With DFT-HSE06, we obtain for LiMgMnV6O12 (space group Imma) a calculated energy band gap of 1.9 eV.
With DFT-r2SCAN, we obtain for Ir2AgP2Br (space group #139) a calculated energy band gap of 0.0 eV.
Calculations on LaOs2B2 (space group #139) with r2SCAN+rVV10 yield a calculated energy band gap of 0.0 eV.
With optB86b-vdW, we obtain for zirconium diselenide (space group #186) a calculated energy band gap of 0.3 eV. Experiment gives ZrSe2 (phase not stated) a band gap of 1.2 eV (single crystal, 298 K, indirect, E perpendicular to c, optical transmission).
With DFT-HSE06, we obtain for RbIn(CO3)(OH)2 (space group #63) a calculated energy band gap of 5.2 eV.
Calculations on Cd3SnSF6 (space group #7) with DFT-HSE06 yield a calculated energy band gap of 2.5 eV.
Calculations on Na3(CO3)F (space group #167) with r2SCAN+rVV10 yield a calculated energy band gap of 5.2 eV.
Calculations on ordered Ba0.5Sr4.5Be2TiN6 (space group #11) with DFT-HSE06 yield a calculated energy band gap of 1.6 eV.
With DFT-r2SCAN, we obtain for Zr5AgGa3 (space group #193) a calculated energy band gap of 0.0 eV.
Calculations on Ba24HgHf5O36 (space group #147) with r2SCAN0 yield a calculated energy band gap of 2.9 eV.
With DFT-r2SCAN, we obtain for MgCuGa2 (space group #123) a calculated energy band gap of 0.0 eV.
Calculations on Sr2BiScO6 (space group #14) with DFT-HSE06 yield a calculated energy band gap of 3.7 eV.